DFT results

Compound, Symmetry, Method, Formation energy per atom [eV per atom]
Au2PtLa8, C2/m, r²SCAN, -0.56
Re3TlBr10, C2/m, r²SCAN+rVV10, -0.52
SrLa3Y2Te6, C2/m, r²SCAN+rVV10, -1.75
WCaON2, P1, r²SCAN, -1.59
BiPb2LiTe4, P2/m, r²SCAN+rVV10, -0.52
Tl4TeSe5, I4/m, r²SCAN+rVV10, -0.28
C14H18F6N2O2, P-1, r²SCAN+rVV10, -0.54
Ir4Rh2Fe3, C2/m, r²SCAN, -0.09
Sr2MgPt4In3, P-4m2, r²SCAN, -0.80
Zn6PdRh, Fmmm, r²SCAN, -0.29
PdAg2Rb3F9, P-3m1, r²SCAN, -2.12
Mn3CuO8, R-3m, r²SCAN+U+rVV10, -1.34